First-principles data

compound  symmetry  functional  effective mass of electrons [m_e]
YGaO3  Pm-3m  vdW-DF-C09  0.48